First-principles data

HSE06 predicts that the cesium thallium zinc chloride CsTlZnCl4 (P21/m, #11) has a computed minimum direct band gap of 4.83 eV, a computed E_g^SOC of 4.48 eV and a computed smallest same-k valence-to-conduction gap with SOC of 4.50 eV.